AlIn₄AuTe₈ (P-42m, No. 111); r2SCAN (remark: without LO-TO splitting); highest zone-center phonon frequency: 309 cm-1
RbBrF₂ (R-3m, No. 166), -2.25% equibiaxial strain in (0001), other strain components zero; HISS (remark: without LO-TO splitting); highest zone-center phonon frequency: 500 cm-1
GaSc₃N (P6₃/mmc, No. 194); PBEsol (remark: without LO-TO splitting); highest zone-center phonon frequency: 713 cm-1
NiK₂F₂Br₂ (C2/m, No. 12); PBEsol (remark: without LO-TO splitting); highest zone-center phonon frequency: 443 cm-1